Calculated properties

[rev-vdW-DF2] single Pd-for-Ru substitution 1.3 Å under the terminating Al plane of RuAl(100): height h of Pd above the top atoms of the bare surface = -1.30 Å, deviation of the palladium atom from the regular lattice position = 0.04 Å, Pd–Al nearest-neighbour distance = 2.56 Å, Pd–Ru nearest-neighbour distance = 2.95 Å, Bader charge of the palladium atom = -1.68 e, largest host-lattice atomic displacement u_max = 0.08 Å